First-principles data

* monoclinic ThGeN (P2<sub>1</sub>/m): r2SCAN meta-GGA ρ 8.63 g cm⁻³, decomposition energy ΔE<sub>d</sub> (compound minus competing phases) -56 meV/atom, atomisation energy per atom 6.18 eV atom⁻¹, D(E<sub>F</sub>) 0.35 per eV per atom